Calculated properties

At the r2SCAN meta-GGA level, orthorhombic TiRe₃Pd₁₀Cu₂ intermetallic in Pmmm (remark: doubtful: it includes the strain energy of another functional's geometry) shows a mixing energy relative to Ti₂Pd₅Cu and Re₂Pd₅Cu in the I4/mmm structure of -5.058 meV/atom.